Computed values

When the (001) surface of Mg5Rh4Ga2 (P-1) (7.5 Å thin film) is calculated with r²SCAN+D3(BJ)-ATM+SOC (remark: doubtful: it includes the strain energy of another functional's geometry), the surface energy is 1.88 J/m2. We ran GGA-PBEsol on a (100)-cut slab of Ir8Rh (t_film ≈ 8 Å, surface ∥ parent {110}_cubic, outermost Ir → Co) and found that its calculated band gap is 0.00 eV. When BaBePH (P3m1) is calculated with HISS, the calculated band gap is 2.38 eV. When the (110) surface of Pb2CdSnTe4 (P4mm) (9.5 Å thin film) is calculated with DFT-LDA (remark: doubtful: it includes the strain energy of another functional's geometry), the surface energy is 0.30 J/m2. We ran DD-PBE0 on tungsten on the indium site (W_In) in chalcopyrite CuInTe2 (x_W = 25%) (remark: doubtful: the moment doesn't fit the electron count, so bands are partly filled on this k-mesh) and found that its calculated gap between filled and empty levels is 0.000 eV, its net spin moment of the cell is 1.25 μB and its largest spin moment on one atom is 0.906 μB. We ran PET-OMat-S (machine-learned potential) on Ti2MoIr3Si3 (Amm2) and found that its elastic Debye temperature is 394.3 K. When a neutral Ga-on-Zn antisite in Ti2ZnGa (P4/mmm) (32-atom cell, from the pure elements) is calculated with r²SCAN+D3(BJ)-ATM, the formation energy is -0.60 eV. When Mn substituting for Hf in HfCuSn (P4/nmm) (1 in 8) is calculated with r²SCAN (remark: doubtful: it includes the strain energy of another functional's geometry), the substitution energy is 1.15 eV. When a neutral O vacancy (site 3 of 4) in Lu2ZnO4 (C2/m) (28-atom cell) is calculated with WC, the calculated widest gap near the Fermi level is 2.303 eV and the calculated gap between filled and empty levels is 2.303 eV. When a neutral molybdenum antisite on the gallium site (Mo_Ga) in MoNi9Ga2 (P4/mmm) (48-atom supercell, referenced to the pure elements) is calculated with r²SCAN+rVV10, the formation energy is 1.58 eV. We ran HSE on NdSBr (P21/c) and found that its net magnetic moment is 1.00 μB/atom. When tantalum on the niobium site (Ta_Nb) in NbMo5 (C2/m) (1 of 6 replaced) is calculated with r²SCAN+SOC (remark: doubtful: it includes the strain energy of another functional's geometry), the substitution energy is -0.17 eV.